| formula | method | reflectance (450 nm) [%] | reflectance (550 nm) [%] | reflectance (633 nm) [%] | reflectance (650 nm) [%] |
|---|---|---|---|---|---|
| CsCl-type ScPt | DFT-r2SCAN | 13 | 56 | 64 | 64 |